First-principles data

hexagonal La2O3 (P-3m1), Cu on La's site, charge -2 by r2SCAN (remark: such values missed their lab check, which had only other elements) → ΔE_B(La 3d) relative to the perfect crystal (initial state, mean of 2 atoms 3.5 Å from the defect centre) -0.14 eV, ΔE_B(La 3d) relative to the perfect crystal (initial state, mean of 2 atoms 3.6 Å from the defect centre) -0.11 eV, initial-state La 3d core-level binding energy shift relative to the pristine crystal for an atom 3.8 Å from the defect center -0.05 eV, initial-state La 3d core-level binding energy shift relative to the pristine crystal for an atom 5.2 Å from the defect center -0.44 eV, initial-state La 3d core-level binding energy shift relative to the pristine crystal for an atom 5.8 Å from the defect center -0.44 eV, initial-state La 3d core-level binding energy shift relative to the pristine crystal for an atom 5.9 Å from the defect center -0.44 eV